First-principles data

We ran r2SCAN+rVV10 on a polar Pca2_1 ZrO2(111) slab between the (0001) faces of two ruthenium electrodes shorted together (6 cation planes thick, hcp Ru strained to fit the film, abrupt single-domain model, polarization counted from cubic fluorite, at the interface that the polarization points away from) (remark: not checked against measurements) and found that its interfacial separation (outermost film cations to first electrode plane) is 2.89 Å, its electrode rumpling (first atomic layer) is 0.16 Å, its Bader charge per unit area of the electrode half nearer the interface is 1.40 e/nm², its mean O Bader charge (outermost O sites of the film) is -1.25 e and its furthest extent of the film's oxygen beyond its last cation layer towards the electrode is 0.98 Å.
When a Ga atom (bonded to 4 O; 3.98 Å from the defect) at an O vacancy (charge 0; the missing O was bonded to 1 In, 1 Ga and 2 Zn; nearest metals In at 1.7 Å, Ga at 1.7 Å, Zn at 2.4 Å, Zn at 2.8 Å and In at 3.6 Å) in am-InGaZnO4 is calculated with LAK on r2SCAN geometries (remark: such values missed their lab check; a learned potential made the glass), the ⁷¹Ga quadrupolar coupling constant C_Q is 15.2 MHz.
When an O atom (bonded to 2 In and 1 Ga at 1.85 to 2.19 Å) in amorphous oxide with a metal composition of In:Ga:Zn = 3:1:1 (pristine structure from quench run 2) is calculated with HSE06 on r2SCAN geometries (remark: such values missed their lab check; a learned potential made the glass), the ¹⁷O C_Q is 5.68 MHz.
We ran r2SCAN on r2SCAN+rVV10 geometries on one HF molecule in SiO2 in non-crystalline form (lowest-energy site in one cell, centered 2.78 Å from the nearest atom of the pristine glass, shortest contact H–O 1.78 Å) (remark: not checked against measurements; a learned potential made the glass) and found that its solution energy (relative to the free gas, negative if bound) is -0.39 eV.
When the gas-phase dissociative electron attachment e⁻ + GeH3(NEtMe) → GeH3⁻ + NEtMe is calculated with B2GP-PLYP-D3(BJ)//ωB97X-D3(BJ) (remark: not checked against measurements), the 0 K thermochemical limit for the reaction is 1.51 eV.
We ran transition-state theory on rev-vdW-DF2//r2SCAN+rVV10 on the reaction [C2F3O2]* + HfCl4 → Cl* + [C2F3O2]HfCl3* at a full inhibitor layer of CF3COOH (bound by CF3COOH + OH* → C2O2F3* + H2O; 4.2 per nm²), less one molecule per cell, on amorphous HfO2 with 6.7 OH/nm² (1.19 nm² surface unit cell, gas-phase pressure of 10 Pa) (remark: not checked against measurements; an unconfirmed saddle; one patch of a glass that a learned potential made; with estimated vibrations) and found that its log k (base 10, k in s⁻¹) for the surface reaction from the adsorbed state at 250 °C is 5.7.
We ran transition-state theory on optB88-vdW//r2SCAN+rVV10 on the reaction O-[C5H13O2Si]* + Hf(NMe2)4 → O-Hf(NMe2)3* + [C5H13O2Si]NMe2* (Hf(NMe2)4 = tetrakis(dimethylamido)hafnium) at a full inhibitor layer of trimethoxy(propyl)silane (bound by Si(nPr)(OMe)3 + H* → SiC5H13O2* + CH4O; 2.3 per nm²), less one molecule per cell, on hydroxylated monoclinic ZrO2(-111), with 4.5 bridging OH per nm² (1.33 nm² cell, gas at 10 Pa) (remark: not checked against measurements; from a constrained structure, not a true saddle; the true top may be higher; with estimated vibrations) and found that its log k (base 10, k in s⁻¹) for the surface reaction from the adsorbed state at 250 °C is -10.7.
When the reactant complex of the gas-phase abstraction Co(tmeda)Cl2 + H → Co(tmeda)Cl + HCl (triplet; tmeda: tetramethylethylenediamine) is calculated with PW6B95-D3(BJ)//ωB97X-D3(BJ) (remark: not checked against measurements), the enthalpy at 298 K with respect to the infinitely separated reactants is -87.2 kJ/mol.
When B hopping between interstitial positions in cobalt metal (P63/mmc) (ferromagnetic, in the slowest direction, along [001]) is calculated with PBEsol + harmonic transition-state theory on rescaled RPBE geometries and vibrations (remark: the same calculation in RPBE missed its lab check on diffusivities), the common logarithm of the diffusion constant in m² s⁻¹ at 100 °C is -23.9, the common logarithm of the diffusion constant in m² s⁻¹ at 400 °C is -16.0, the common logarithm of the diffusion constant in m² s⁻¹ at 800 °C is -12.3, the diffusion Ea (local Arrhenius slope, 400 °C) is 1.31 eV and the common logarithm of the diffusion frequency factor D₀ in m²/s at 400 °C is -6.2.
When the loss of one H atom from adsorbed CH2CCHCCH2 to the Al/Ni-terminated NiAl(110) surface, leaving CH2CCHCCH* and H* is calculated with rev-vdW-DF2, the carbon-hydrogen distance in the activated complex (bond being broken) is 1.82 Å, the modulus of the imaginary harmonic frequency of the transition structure on a rigid slab is 700 cm⁻¹, the net adsorbate charge at the transition state from Bader analysis is -2.35 e and the change in forward activation energy on including zero-point energy is -0.16 eV.
We ran B3LYP-D4/C-PCM on the first transition state in the aqueous cleavage of the Si-C bond of SiF3-CH3 (a cluster model of a low-k organosilicate) by water (2 further explicit waters, in pure water, associative path; at this point: Si-O forms) and found that its Si–C distance to the leaving group is 1.821 Å, its magnitude of the unstable-mode frequency is 82 cm⁻¹, its r(Si–O, forming) is 2.848 Å and its angle of the bond being formed to the leaving-group bond is 80 deg.
We ran r2SCAN+rVV10 on rescaled r2SCAN geometries on F trapped at a vacancy in Ru (P63/mmc) (F next to 3 Ru) (remark: not checked against measurements) and found that its interstitial F–vacancy binding energy without zero-point correction (positive = attractive) is 4.39 eV and its zero-point-corrected vacancy binding energy E_bind of interstitial F (ZPE from r2SCAN, positive when binding is favorable) is 4.44 eV.
We ran ωB97M-V/SMD//B3LYP-D4 on Ti-N cleavage by F⁻(aq) in Ti(OH)3-NHTi(OH)3 (oxidized Ti nitride surface, cluster model) (with 3 extra explicit water molecules and 1 M etchant, route where the new group first attaches to the metal) (remark: this method missed its lab check; the metal has fewer neighbors than in many solids, so may react far more easily than its film; the metal may hold too few waters; ωB97M-V's barriers on metals are below measured ones; forms with a further bridge, which can be much lower, were left out) and found that its ΔG‡ at 25 °C (maximum rise in G from the reactants or any prior minimum) is 19.7 kJ/mol and its log10 of the per-bond transition state theory rate in s⁻¹ at 25 °C in 1 M etchant is 9.3.
We ran r2SCAN on HSE06 geometries on a pair made of a vacant Ga site and an Al-for-Ga substitution in gallium mononitride (charge -2, spin 1/2, about C1 symmetry, nucleus: Al with 4 N at 1.80 to 1.92 Å, part of the defect, 3.88 Å from the atom with the most spin) and found that its ²⁷Al CQ is -8.89 MHz and its site spin magnetisation (Voronoi-cell integration) is -0.001 electrons.
We ran r2SCAN+rVV10 on a surface Cu atom (bonded to O; 1.2 Å below the surface's top heavy atom; one of 4 alike) of bare, unpassivated (111) Cu2O (remark: another termination may be more stable; the surface is metastable, as it has a lower form) and found that its d(Cu–O) is 1.91 Å.
When lithium interstitial in hydrogenated SiCN glass, 21 at.% hydrogen (q = 0, cell-to-cell mean) is calculated with PBEsol on r2SCAN geometries (remark: not checked against measurements; the glass is a bond-switching model; charge or spin leaves the guest in some cells; the guest binds to a flaw of the glass in some cells), the migration barrier over 10 Å from the lowest-energy site is 1.23 eV.
When the antipolar Pbca polymorph of ZrO2 co-substituted with lanthanum (3.12% of metal sites) and gallium (3.12% of metal sites) and compensated by oxygen vacancies (1.56% of oxygen sites) (zero stress, one Zr30LaGaO63 special quasirandom structure (SQS)) is calculated with DFT-LDA (remark: not checked against measurements), the energy relative to the polar orthorhombic Pca2_1 phase is -16.7 meV per formula unit.
We ran B3LYP-D4/C-PCM on the intermediate in the aqueous cleavage of the Si-O bond of Si(OH)3-OSiH3 (a cluster model of SiO2) by HF2⁻ (1 further explicit water, etchant at 1 mol/L, associative path; at this point: adduct) and found that its Si–O distance to the leaving group is 1.665 Å, its Si-F bond length (entering group) is 1.748 Å and its angle between the newly bound group and the leaving group at the reaction center is 91 deg.
When the gas-phase dissociative ionization e⁻ + GaCl(OMe) → Ga(OMe) + Cl⁺ + 2 e⁻ is calculated with CCSD(T)//ωB97X-D3(BJ) (remark: not checked against measurements), the 0 K thermochemical limit for the reaction is 14.97 eV.
We ran rev-vdW-DF2//PBE0-D3(BJ) on the gas-phase reaction WO2Br2 → WOBr2 + O (remark: not checked against measurements; a ground state's spin is unsure) and found that its ΔH_298K of reaction is 741.0 kJ/mol.
We ran PBEsol on r2SCAN geometries on substitutional Ru on the Ti site in amorphous Ru50Ti50 (site average) (remark: not checked against measurements; a learned potential made the glass; only 1 site gave a value; sites were chosen for an easy hop of the host's atom) and found that its dopant–vacancy pair binding energy, adjacent Ti vacancy, positive if attractive is 0.03 eV and its Em into a neighbouring V_Ti is 1.35 eV.
We ran DD-RSH-CAM on a Sn-for-Te substitution in zinc telluride and found that its emission bandwidth at 300 K for electron capture by a center of charge 0 is 0.32 eV.
We ran r2SCAN+rVV10 on a CoAl(110)/FE-Hf0.5Zr0.5O2(001) (Pca2_1)/CoAl(110) junction at zero bias (short circuit) (8 cation planes thick, ordered alloy, CsCl-type CoAl strained to fit the film, abrupt single-domain model, polarization counted from cubic fluorite, planes counted from the interface that the polarization points away from) (remark: not checked against measurements; the electrode is strained by up to 6.9%) and found that its out-of-plane polar off-centering of cations relative to anions in cation plane 2 is 0.33 Å, its out-of-plane polar off-centering of cations relative to anions in cation plane 3 is 0.34 Å, its out-of-plane polar off-centering of cations relative to anions in cation plane 4 is 0.34 Å, its out-of-plane polar off-centering of cations relative to anions in cation plane 5 is 0.35 Å, its out-of-plane polar off-centering of cations relative to anions in cation plane 6 is 0.35 Å and its out-of-plane polar off-centering of cations relative to anions in cation plane 7 is 0.37 Å.
When interstitial Ru in elemental tantalum (P42/mnm) is calculated with r2SCAN meta-GGA (remark: not checked against measurements), the solution energy of Ru relative to bulk Ru is 2.00 eV.